DFT results

[r2SCAN] AuGeBi (space group P3m1, #156): C13 = 56.48 GPa, C33 = 70.60 GPa, C44 = 19.08 GPa, Poisson's ratio (Voigt–Reuss–Hill average) = 0.417, longitudinal wave speed cL in a polycrystal = 2.224 km s⁻¹, polycrystalline transverse sound velocity = 0.838 km s⁻¹
[HSE06] cubic calcium hexafluorozirconate (space group Fm-3m, #225): calculated bandgap energy = 9.27 eV
[PBEsol] NaCl-type gallium(II) telluride, [111] axis strained uniaxially by -2%: average DOS within approximately ±0.2 eV of the Fermi level = 0.389 states/eV per atom, Fermi-surface average of vF = 11.65 10⁵ m/s, energy difference ΔE with respect to the unstrained lattice = 1.245 meV per atom, uniaxial stress (tension positive) = -0.925 GPa
[HSEsol] Zr4B2SnGe (space group P-6m2): average DOS within approximately ±0.2 eV of the Fermi level = 0.235 states/eV per atom
[rVV10] Al4SeS3Cl4 (space group P3m1, #156): average volume per atom = 24.2 A^3/atom
[GAM] NaSr2InI4Br2 (space group P1): electron effective mass m* = 0.91 mₑ
[PBEsol] MgMoN2 (space group P63/mmc, #194), uniaxially strained by +2% along [0001], zero transverse strain (remark: without LO-TO splitting): highest optical phonon frequency at Γ = 762 cm^-1
[AM05] Pd2CuSn2 (space group P-3m1, #164): average DOS within approximately ±0.2 eV of the Fermi level = 0.286 states/eV per atom